Simulation summary

hcp-Ru STGB (20-21)[1-210] with W solute (energetically preferred site, 0.72 nm² of boundary area per solute atom) was studied in r²SCAN, where its shortest W–Ru interatomic distance involving the solute equals 2.67 angstrom, its net Bader charge of the W solute equals 0.89 e and its V<sub>Voronoi</sub> of the W solute equals 14.8 Å^3.